| crystal | space group | theory | average 700–1350 nm optical absorption per particle volume for a small spherical nanoparticle in water [μm² per μm³] | average 400–700 nm optical absorption per particle volume for a small spherical nanoparticle in water [μm² per μm³] |
|---|---|---|---|---|
| Ba2WO4 | I4/mmm | r²SCAN | 16.2 | 13.1 |